First-principles data

Calculations on Zn2SnO4 (P4122), with 6.25% of Zn replaced by W (1.5 × 10^21 cm^-3) (uncharged dopants in a regular array, each next to 6 oxygen atoms, r2SCAN lattice as before doping, point symmetry 2 at the dopant, SOC ignored) with TASK on r2SCAN geometries (remark: not checked against measurements) yield a shift of the valence band edge on doping (aligned at the host's cores) of -0.096 eV, a spectral weight kept by the valence band edge of 85 %, a share of the valence band edge on W of 0.3 %, a spin splitting of the valence band edge (minority minus majority) of 0.020 eV, a shift of the conduction band edge on doping (aligned at the host's cores) of -0.064 eV and a spectral weight kept by the conduction band edge of 84 %.

With r2SCAN+rVV10//rev-vdW-DF2, we obtain for SiHBr2(ads) → SiHBr(ads) + Br(ads) on the W(110) surface (remark: the same calculation in rev-vdW-DF2 missed its lab check) an activation barrier from the adsorbed reactant of 0.00 eV.

With PBEsol, we obtain for the band of the antisymmetric N-H stretch of hydrogen-bonded NH2 bonded to Si (one mode per cell) at the reacting site after the step N-H* + Si(nPr)(OMe)3 → N-Si(nPr)(OMe)2* + MeOH on β-Si3N4(0001) with 6.0 NH2 and 6.0 NH per nm² (1.5 nm² cell) (remark: not checked against measurements; the product may have lower forms) an infrared intensity (per cell, field normal to the surface) of 19 km/mol.

Calculations on an O atom (neighbours Ga at 1.89 Å (which has 4 O), Ga at 1.91 Å (5 O), Ga at 2.05 Å (5 O); 2.55 Å from the defect) at an O vacancy (charge +2; the missing O was bonded to 3 Ga and 1 Zn; nearest metals Ga at 1.9 Å, Ga at 2.3 Å, Zn at 2.5 Å, Ga at 2.8 Å and Ga at 3.0 Å) in amorphous Ga-Zn oxide (Ga:Zn = 5:1) with r2SCAN (remark: such values missed their lab check; a learned potential made the glass; includes a lasting rearrangement of the glass) yield a quadrupole coupling C_Q of ¹⁷O of 6.98 MHz and a field-gradient asymmetry η of 0.74.

With HSE06, we obtain for Al on Ga's site with added F near the interface of amorphous SiO2 on amorphous InGaZnO4 (model 2) (a-InGaZnO4 side of interface 1, d = 4.1 Å) (remark: one site in one model; includes a wider rearrangement of the stack; not checked against measurements) a binding energy (positive if bound) relative to interstitial F 7.0 Å into the amorphous InGaZnO4 (Fermi level at the VBM of amorphous InGaZnO4) of 2.48 eV.

Calculations on a Zn atom (neighbours O at 1.91, 1.93 and 2.00 Å; nearest metal Zn at 2.78 Å; 2.27 Å from the defect) at an O vacancy holding one H (charge 0; as H on metal; the missing O was bonded to 1 In and 2 Zn; nearest metals Zn at 1.6 Å, In at 2.1 Å, Zn at 2.3 Å, In at 2.9 Å and Zn at 3.4 Å) in amorphous ternary oxide containing indium and zinc in a mole ratio of 1 to 1 with r2SCAN (remark: a learned potential made the glass; this form is never the stable one in HSE06) yield a net s spin on the atom (in its PAW sphere) of 0.023 electrons, a net p spin on the atom (in its PAW sphere) of 0.036 electrons and a net d spin on the atom (in its PAW sphere) of 0.017 electrons.

Calculations on the etch step *ZrF4 + HCl(g) → *ZrF4-Cl + H (on 1 O), where Cl is shared with Zr (HCl splitting its H-Cl bond) on fluorinated monoclinic ZrO2(-111), with 18.0 F per nm² (at a site with one Zr that starts bonded to O at 1.97, O at 1.99, O at 2.24, F at 2.02, F at 2.07, F at 2.16 and F at 2.36 Å, 1.33 nm² cell) with HSE06-D3(BJ)//r2SCAN+rVV10 (remark: not checked against measurements; a lower path may exist; the saddle may be that of another motion; the surface is metastable, as it has a lower form) yield an activation barrier (from the adsorbed state) of 1.49 eV, a transition-state energy (relative to the separated reactants) of 1.04 eV and an overall barrier (largest rise from any state to a later one) of 1.50 eV.

Calculations on the reaction Ga* + 3 F* + CF3COOH(g) → Ga vacancy + GaF2(CF3COO)(g) + HF(g) at a top Ga atom (originally bonded to 5 F) on GaF3(01-12) at its fivefold site (2.01 nm² cell) with HSE06-D3(BJ)//r2SCAN+rVV10 (remark: r2SCAN+rVV10 missed its lab check on which materials etch) yield an overall reaction energy per atom removed of 3.92 eV.

Calculations on AlH(CH3) adsorbed on Al-terminated γ-TiAl(110) precovered with 7.3 I per nm² (lateral cell area: 1.37 nm²) with rev-vdW-DF2 (remark: the surface itself rearranges; an adsorbed state may be short-lived; the layer has a lower arrangement that the search missed; the search may have missed a lower arrangement of the layer; may include a further rebuilding of the surface) yield a shortest bond from adsorbate H to surface Al of 1.75 Å, a Al-C bond length within the adsorbate of 1.95 Å, a C-H bond length within the adsorbate of 1.10 Å and a Al-H bond length within the adsorbate of 1.67 Å.

Calculations on an O atom (neighbours Ga at 1.87 Å (which has 4 O), Zn at 1.91 Å (4 O), Zn at 2.02 Å (5 O); 2.56 Å from the defect) at an O vacancy with one H 2.5 Å away (charge -1; as H on metal; the missing O was bonded to 1 Ga and 3 Zn; the metals nearest to the vacant site are Ga at 1.6 Å, Zn at 1.6 Å, Zn at 1.7 Å, Zn at 2.5 Å and Ga at 3.2 Å) in amorphous ternary oxide containing gallium and zinc in a mole ratio of 1 to 5 with r2SCAN (remark: such values missed their lab check; a learned potential made the glass; metals trap two of the electrons, and in HSE06 such forms are almost never as stable as charge +1) yield a quadrupole coupling C_Q of ¹⁷O of 5.48 MHz and a field-gradient asymmetry η of 0.55.

With r2SCAN+rVV10, we obtain for the etch step (*O)SiF3 + ClF3(g) → *OClF2 + SiF4(g) (ClF3 breaking the last Si-O back bond; once the site has reacted with 1 HF) on α-quartz SiO2(0001) with 9.7 F per nm² (1.44 nm² cell) a zero-point correction to the adsorption energy before reaction of 0.02 eV and a zero-point correction to the reaction energy (from the separated reactants to the separated products) of 0.00 eV.

With r2SCAN, we obtain for a substitutional copper impurity at the hafnium site in zircon-type HfSiO4 (total magnetic moment 4 μB for q = +1 and 3 μB for q = 0) (remark: the same atoms are lower as another defect; the spin is unsure; one charge would lose its carrier to a band; such barriers missed their lab check, and real ones can be far lower) a classical capture barrier from the configuration-coordinate curves (hole capture at charge 0) of 0.14 eV.

Calculations on an O atom (bonded to 1 In and 2 Ga; 3.56 Å from the defect) at an O vacancy holding one H (charge +1; as H on metal; the missing O was bonded to 1 In and 2 Ga; nearest metals Ga at 1.8 Å, In at 2.2 Å, Ga at 2.5 Å, Ga at 3.4 Å and Ga at 3.8 Å) in amorphous phase of In-Ga-Zn-O with 2:3:1 cation stoichiometry with HSE06 on r2SCAN geometries (remark: such values missed their lab check; a learned potential made the glass) yield a quadrupole coupling C_Q of ¹⁷O of 5.11 MHz.

Calculations on CH3CH2OH* → CH3CH2O* + H* on ethylbenzene-precovered Mo(110) (1.7 molecules/nm²) (1.75 nm² cell, PhEt: ethylbenzene) with RPBE//rev-vdW-DF2 (remark: not checked against measurements; the search may have missed a lower arrangement of the layer) yield a reaction energy (each species adsorbed separately) of -1.32 eV.

With r2SCAN+rVV10, we obtain for an unsupported (111) nanosheet comprising 6 cationic layers of orthorhombic Pca21-HfO2 (P along c, +P face capped with 1 OH⁻ and −P face with 1 H⁺, 2 Y substituting Hf plus 1 O vacancy per 45 Å² cell, dopants in the top cation layer of the −P face) (remark: not checked against measurements; includes a lasting rearrangement of the host; sensitive to the arrangement of H; the k-mesh can miss a band edge) an ionisation energy (polarization's positive face) of 6.51 eV, an ionisation energy (polarization's negative face) of 4.96 eV, an electron affinity (polarization's positive face) of 2.69 eV, an electron affinity (polarization's negative face) of 1.13 eV and a computed band gap (counting any surface states) of 3.8 eV.

Calculations on the breaking of the silicon–silicon bond in SiH2F-SiH3 (a molecular model of silicon) by the F⁻ anion with the NH4⁺ cation in water (3 additional explicit water molecules, 1 M preassociated etchant, associative pathway) with LC-ωPBE-D3(BJ)/SMD//B3LYP-D4 (remark: this method missed its lab check) yield a Gibbs energy of the reactant complex relative to the separated reactants (25 °C) of 23.9 kJ/mol, a Gibbs energy of the first intermediate relative to the separated reactants (adduct, 25 °C) of 0.7 kJ/mol, a Gibbs energy of the second transition state relative to the separated reactants (Si-O forms and Si-Si breaks, 25 °C) of 80.6 kJ/mol, a Gibbs energy of the second intermediate relative to the separated reactants (with the bond broken and a new group on the center, 25 °C) of 68.9 kJ/mol, a Gibbs energy of the third transition state relative to the separated reactants (2 H transfers, 25 °C) of 74.2 kJ/mol and a Gibbs energy of the product complex relative to the separated reactants (25 °C) of -94.8 kJ/mol.

Calculations on an O atom (in C5H7O2; bonded to C, and to Al of the surface; one of 2 alike) of reacted acetylacetone (enol) (split into C5H7O2 (on Al) and H (on O)) on bare amorphous Al2O3 (coverage 0.90 per nm²) with PBEsol ΔSCF on r2SCAN+rVV10 geometries (remark: not checked against measurements; one small patch, and a learned potential made the glass; other products may be lower) yield a core-level O 1s binding-energy shift (relative to O bonded to C in gaseous Hacac) of 0.93 eV.

Calculations on Co migration by the vacancy mechanism in TiSi2 (Fddd) (starting from Co on Si's site and a vacancy of Si, whose lowest pair has Co moved to Ti's site, axes a < b < c) with r2SCAN (remark: this method missed its lab check; an upper bound) yield an activation energy of diffusion at a fixed vacancy concentration of 0.46 eV.

With PBEsol, we obtain for the band of the bend of OH bonded to Ga (mixed with the bend of OH bonded to Ga and In; bend of OH bonded to two Zn; one mode per cell) at the reacting site after the step O-AlCl2* + H2O → O-AlCl(OH)* + HCl (earlier: AlCl3 monomer binds at O-H and loses Cl as HCl) on a-InGaZnO4 (6.9 OH/nm²) (A_cell = 1.2 nm²) (remark: such values missed their lab check in r2SCAN+rVV10; one small patch, and a learned potential made the glass; the product may have lower forms) a harmonic wavenumber of 938 cm-1.

With DD-PBE0 on HSE06 geometries, we obtain for Re on Zn's site in wurtzite ZnO (P63mc) (charge +2, spin 3/2, about Cs symmetry) a net spin on all the O atoms of 0.66 electrons, a net spin on all the Re atoms of 2.23 electrons and a net spin on all the Zn atoms of 0.11 electrons.

With r2SCAN+rVV10, we obtain for SiH2(NHtBu)2 adsorbed on 4H-SiC(0001), with one H on each top Si atom (adsorbed without dissociation, 0.64/nm²) a shortest nonbonded distance from adsorbate H to surface H of 2.29 Å.

Calculations on a complex of a native carbon interstitial and a substitutional germanium impurity in C (Fd-3m) (charge +1, C1 but nearly Cs symmetry, local vibrational mode: the highest of 3 found about its light atoms, mainly a stretch of C-C) with r2SCAN yield a harmonic wavenumber of 1880 cm-1, a harmonic wavenumber (¹³C in place of ¹²C at the defect's C) of 1843 cm-1 and a harmonic wavenumber (¹³C in place of ¹²C at a C 1.30 Å from the defect's C) of 1850 cm-1.

With r2SCAN, we obtain for fcc Au symmetric tilt Σ5 (210)/[001] GB with B solute (lowest-energy site, one solute atom per 0.76 nm²) a shortest B-Au distance from the solute of 2.18 Å, a Bader charge of the B solute of 0.42 e and a Voronoi volume of the B solute of 11.4 Å³.

Calculations on an ordered monolayer of the carboxylic acid C12H24O2 (R-COOH → RCOO* + ½ H2, R = undecyl) on adsorbate-free Ir(111) surface (molecular coverage 4.49 nm⁻², 2 per periodic cell) with rev-vdW-DF2 (remark: not checked against measurements; a thicker slab probably binds a little more strongly) yield a reaction energy per molecule (from the uncoated surface and the gas, negative if favourable) of -1.68 eV and a reaction energy per area (from the uncoated surface and the gas, negative if favourable) of -7.5 eV/nm².